According to r2SCAN+rVV10, C13H15FN2O3 (P-1) has an electron DOS mass m_de of 12 m_0, a N_c at room temperature of 1.1e+21 cm⁻³, an energy offset of the second conduction band from the first of 0.14 eV, an effective hole mass of 12 m_0, a m_h* (DOS) of 8.0 m_0 and a VB effective density of states at room temperature of 5.7e+20 cm⁻³.

At the r2SCAN+rVV10 level, C30H26Cu3N4O10 (P-1) shows an electron DOS mass m_de of 7.3 m_0, a N_c at room temperature of 4.9e+20 cm⁻³, an energy distance to the next-lowest conduction band with the same spin orientation of 0.63 eV, an energy separation to the opposite-spin conduction band minimum of 0.26 eV, an effective hole mass of 7.1 m_0 and a m_h* (DOS) of 4.9 m_0.

At the r2SCAN+U+rVV10 level, RbFeInCl6 (C2) shows an electron DOS mass m_de of 5.0 m_0, a N_c at room temperature of 2.8e+20 cm⁻³, an energy distance to the next-lowest conduction band with the same spin orientation of 0.24 eV, an energy separation to the opposite-spin conduction band minimum of 0.13 eV, an effective hole mass of 13 m_0 and a m_h* (DOS) of 10 m_0.

According to r2SCAN+rVV10, CsLiHfSe3 (Cmcm) has an electron DOS mass m_de of 1.8 m_0, a N_c at room temperature of 6.1e+19 cm⁻³, an energy offset of the second conduction band from the first of 0.09 eV, an effective hole mass of 0.46 m_0, a m_h* (DOS) of 0.78 m_0 and a VB effective density of states at room temperature of 1.7e+19 cm⁻³.

According to r2SCAN+rVV10, Fr2NaTbI6 (Fm-3m) has an electron DOS mass m_de of 4.3 m_0, a N_c at room temperature of 2.2e+20 cm⁻³, an energy offset of the second conduction band from the first of 0.00 eV, an effective hole mass of 1.3 m_0, a m_h* (DOS) of 5.4 m_0 and a VB effective density of states at room temperature of 3.1e+20 cm⁻³.

At the DFT-r2SCAN level, SrThN2 (P63/mmc) shows an electron DOS mass m_de of 1.2 m_0, a N_c at room temperature of 3.4e+19 cm⁻³, an energy offset of the second conduction band from the first of 1.06 eV, an effective hole mass of 0.87 m_0, a m_h* (DOS) of 1.3 m_0 and a VB effective density of states at room temperature of 3.8e+19 cm⁻³.

At the DFT-r2SCAN level, PbPdIrO6 (P-31c) shows an electron DOS mass m_de of 20 m_0, a N_c at room temperature of 2.3e+21 cm⁻³, an energy distance to the next-lowest conduction band with the same spin orientation of 0.05 eV, an effective hole mass of 0.49 m_0, a m_h* (DOS) of 1.1 m_0 and a VB effective density of states at room temperature of 2.8e+19 cm⁻³.

At the DFT-r2SCAN level, K2PbMgO4 (P2/m) shows an electron DOS mass m_de of 0.39 m_0, a N_c at room temperature of 6.1e+18 cm⁻³, an energy offset of the second conduction band from the first of 3.88 eV, an effective hole mass of 2.3 m_0, a m_h* (DOS) of 2.6 m_0 and a VB effective density of states at room temperature of 1e+20 cm⁻³.

At the r2SCAN+rVV10 level, Li2AgYBr6 (C2) shows an electron DOS mass m_de of 5.3 m_0, a N_c at room temperature of 3e+20 cm⁻³, an energy offset of the second conduction band from the first of 0.02 eV, an effective hole mass of 3.8 m_0, a m_h* (DOS) of 4.7 m_0 and a VB effective density of states at room temperature of 2.5e+20 cm⁻³.

At the r2SCAN+U level, In2UBr6 (P21/c) shows an electron DOS mass m_de of 19 m_0, a N_c at room temperature of 2e+21 cm⁻³, an energy distance to the next-lowest conduction band with the same spin orientation of 0.00 eV, an energy separation to the opposite-spin conduction band minimum of 0.95 eV, an effective hole mass of 4.0 m_0 and a m_h* (DOS) of 6.5 m_0.

At the r2SCAN+rVV10 level, Sb2OF8 (P2/c) shows an electron DOS mass m_de of 1.0 m_0, a N_c at room temperature of 2.5e+19 cm⁻³, an energy offset of the second conduction band from the first of 0.11 eV, an effective hole mass of 37 m_0, a m_h* (DOS) of 19 m_0 and a VB effective density of states at room temperature of 2.1e+21 cm⁻³.

According to r2SCAN+rVV10, C5H6N4 (P-1) has an electron DOS mass m_de of 3.0 m_0, a N_c at room temperature of 1.3e+20 cm⁻³, an energy offset of the second conduction band from the first of 0.07 eV, an effective hole mass of 7.4 m_0, a m_h* (DOS) of 10 m_0 and a VB effective density of states at room temperature of 8.1e+20 cm⁻³.